Simulation summary

Calculations on Al2In5Sb7 (space group Cm, no. 8) with DFT (PBEsol) yield a computed E_gap (HOMO-LUMO) of 0.038 eV.
With DFT (PBEsol), we obtain for B(Ge) in Cd2GeAs4 (space group Pnma, no. 62) (1 in 4) (remark: doubtful) a computed E_gap (HOMO-LUMO) of 0.000 eV.
With HISS, we obtain for Re(Ru) (next to 5 As and 1 P) in ordered RuAs1.5P0.5 (space group Pm, no. 6) (1 in 8) a computed E_gap (HOMO-LUMO) of 0.608 eV, a net μ_spin per cell of 1 Bohr magnetons and a maximum site-projected spin moment of 0.704 Bohr magnetons.
With DFT (PBEsol), we obtain for Ti(V) in Al4VO7 (space group Cmcm, no. 63) (1 in 4) a computed E_gap (HOMO-LUMO) of 0.000 eV.
Calculations on V(Fe)⁰ in ZrFe2O5 (space group Cmcm, no. 63) (48-atom cell) with DD-RSH-CAM yield a computed E_gap (HOMO-LUMO) of 1.774 eV, a net μ_spin per cell of 2 Bohr magnetons and a maximum site-projected spin moment of 4.337 Bohr magnetons.
With HISS, we obtain for a neutral P vacancy (4-fold site) in AlBP2 (space group Pmn21) (32-atom cell) a computed E_gap (HOMO-LUMO) of 0.748 eV, a net μ_spin per cell of 1 Bohr magnetons and a maximum site-projected spin moment of 0.316 Bohr magnetons.
With optB88-vdW, we obtain for AlGa6As7 (space group I-4m2, no. 119) a computed E_gap (HOMO-LUMO) of 0.157 eV.
Calculations on Bi substituting for Te (site 4 of 6) in CdHgTe2 (space group P3m1) (1 in 24) with r2SCAN0 (remark: doubtful) yield a computed E_gap (HOMO-LUMO) of 0.000 eV, a net μ_spin per cell of 0.001 Bohr magnetons and a maximum site-projected spin moment of 0.001 Bohr magnetons.
With DD-RSH-CAM, we obtain for Pb(Fe)⁰ (site 2 of 2) in Fe2PbP4O14 (space group P-1, no. 2) (42-atom cell) (remark: not the ground state) a computed E_gap (HOMO-LUMO) of 2.242 eV, a net μ_spin per cell of 16 Bohr magnetons and a maximum site-projected spin moment of 4.432 Bohr magnetons.
With HSE06 hybrid DFT, we obtain for V(Ca)⁰ (site 2 of 3) in Ca5As4P4 (space group C2/m, no. 12) (26-atom cell) (remark: doubtful) a computed E_gap (HOMO-LUMO) of 0.428 eV.
Calculations on V(O)⁰ (site 6 of 8) in Al2Mg3GeO8 (space group Cm, no. 8) (28-atom cell) with RS-DDH yield a computed E_gap (HOMO-LUMO) of 2.871 eV.
Calculations on pyrite-type PdN2 with BLYP yield a computed E_gap (HOMO-LUMO) of 0.069 eV.
Calculations on a neutral Al-on-Sb antisite in Ga2Al2P3Sb (space group P3m1) (32-atom cell) with HSE06 hybrid DFT yield a computed E_gap (HOMO-LUMO) of 0.000 eV.
With HSE06 hybrid DFT, we obtain for Sb(Te) (site 2 of 3) in ZnCd2Mg3Te6 (space group P-4m2, no. 115) (1 in 24) a computed E_gap (HOMO-LUMO) of 0.000 eV.
With HSE06 hybrid DFT, we obtain for I(Se) (next to 1 Sb and 2 Y) in YK2SbSe4 (space group P2/m, no. 10) (1 in 16) a computed E_gap (HOMO-LUMO) of 0.000 eV.
With DFT-LDA, we obtain for As(i)⁰ in Cd2Mg2CsAs3 (space group Pmmm, no. 47) (32-atom cell) a computed E_gap (HOMO-LUMO) of 0.000 eV.